With GGA-PBEsol, we obtain for a V_{Zn}× center in a sheet of zinc(II) bromide (supercell of 36 atoms) an electron affinity of 5.37 eV.
Calculations on the (010) surface of CuCdAlS3 (space group Cm) (7.6 Å film) with r2SCAN+D3(BJ)-ATM yield an electron affinity of 3.64 eV.
Calculations on a sheet of Cu2CrS4 (space group P-42m) (1 layer) with HSE (remark: doubtful: the run may have ended in a false, metastable or unconverged electronic or spin state) yield an electron affinity of 4.76 eV.
With vdW-DF-cx, we obtain for an isolated sheet of ScPoBr (space group Pmmn, No. 59) (1L) an electron affinity of 4.50 eV.
With GGA-PBEsol, we obtain for the cobalt phosphoselenide(001) surface (space group P213, No. 198) (11.0 Å thick film) an electron affinity of 4.91 eV.
Calculations on the LiFeSn2O6(001) surface (space group C2/c, No. 15) (5.5 Å thick film) with r2SCAN+rVV10 (remark: not the ground state) yield an electron affinity of 4.95 eV.
Calculations on a Pt_{Hf}× center (next to 1 S and 5 Se) in a sheet of Hf2Pt3S7Se3 (supercell of 30 atoms) with BEEF-vdW (remark: doubtful) yield an electron affinity of 4.96 eV.
Calculations on the (100) surface of Ge2Si (space group C2) (8.3 Å film, hydrogen-capped) with WC yield an electron affinity of 3.50 eV.
With r2SCAN+SOC, we obtain for a sheet of W2SeTe3 (space group Cm) (3 layers) (remark: doubtful) an electron affinity of 3.55 eV.
Calculations on a sheet of Nb3ReSe8 (space group Cm) (1 layer) with HSE06+D3(BJ) yield an electron affinity of 5.16 eV.
Calculations on the (010) surface of Sc2Ag2SnS6 (space group C2/m) (11.2 Å film) with GGA-PBEsol yield an electron affinity of 4.51 eV.
Calculations on a V_{Se}× center (next to 1 Ga and 2 In) in a sheet of InGa3Se3S (supercell of 32 atoms) with HSEsol (remark: doubtful) yield an electron affinity of 4.09 eV.